First-principles data

Formula; Symmetry; Method; Result
ScMg₂Au₄Zn; R3̄m; r2SCAN meta-GGA; N(EF) 0.41 per eV per atom
Ba₂GeSe₂S₂; P2₁/m; r2SCAN+rVV10; "hole mass along the b-axis 0.19 m₀; m*h,a 6.1 m₀; hole effective mass perpendicular to the ab plane 21 m₀"
Ta2O2(SO4)3; Pna21; r2SCAN meta-GGA; E_form -1.91 eV atom⁻¹
ReAl₁₂; Im3̄; r2SCAN meta-GGA; "ε″ (interband, 3 eV) 24; ε″ (interband, 5 eV) 7.3"
NaMgCoH₆; F4̄3m; r2SCAN meta-GGA; "formation energy relative to the convex hull 0.0 meV/atom; E_coh per atom 2.69 eV atom⁻¹; theoretical density 2.64 g cm⁻³"
Cs₃RbRh₂O₆; C2/m; r2SCAN+rVV10; electron effective mass m* 33.00 m₀
TlSrZnBr₅; C2/c; r2SCAN+rVV10; "average Bader charge of Tl 0.73 e; average Bader charge of Sr 1.59 e; average Bader charge of Zn 1.04 e; average Bader charge of Br -0.67 e"
Na3Ca2AuO6; C2/m; r2SCAN shifted to the HSE06 gap; "direct absorption edge (α = 1 μm⁻¹) 3.55 eV; theoretical excess of the optical onset over the energy gap 0.26 eV; direct absorption edge (α = 10 μm⁻¹) 3.77 eV; direct absorption coefficient at 589 nm 0.00 per μm; limiting efficiency of a 0.5-micrometre-thick solar cell based on the direct absorption spectrum 1.1 %"